Calculations on the (001) surface of ScGe3 in Cmcm (3.8 Å film) with r2SCAN+SOC yield a density of states within about 0.2 eV of the Fermi level of 0.236 states/eV per atom.

With HSEsol, we obtain for tetragonal Cu$_{8}$Cr in I4/mmm a density of states within about 0.2 eV of the Fermi level of 0.224 states/eV per atom, a spin polarisation near the Fermi level of -16.57 % and a largest spin moment on one atom of 3.799 μB.

With HSE06 hybrid DFT, we obtain for the (110) face of tetragonal Al$_{3}$CuAg in I4mm (5.9 Å thin film) a density of states within about 0.2 eV of the Fermi level of 0.390 states/eV per atom.

Calculations on the (11$\bar{2}$0) face of rhombohedral AlAu$_{2}$Ca in R$\bar{3}$m (8.9 Å thin film) with r2SCAN meta-GGA (remark: doubtful) yield a density of states within about 0.2 eV of the Fermi level of 0.606 states/eV per atom.

Calculations on tetragonal RhIrTi$_{4}$ in P4/mmm with HSE06 hybrid DFT yield a density of states within about 0.2 eV of the Fermi level of 0.306 states/eV per atom.

Calculations on a slab cut parallel to the (10$\bar{1}$0) plane of ReBe$_{2}$ (about 11 Å thick, with zinc in place of the outermost beryllium) with MS-PBEl yield a density of states within about 0.2 eV of the Fermi level of 0.454 states/eV per atom.

Calculations on the (010) face of monoclinic TaTi$_{2}$Hf$_{3}$N$_{6}$ in C2/m (4.7 Å thin film) with HSE06 hybrid DFT yield a density of states within about 0.2 eV of the Fermi level of 0.501 states/eV per atom.

With r2SCAN meta-GGA, we obtain for the (100) face of orthorhombic BiIn$_{5}$Mg$_{2}$ in Pbam (6.8 Å thin film) a density of states within about 0.2 eV of the Fermi level of 0.357 states/eV per atom.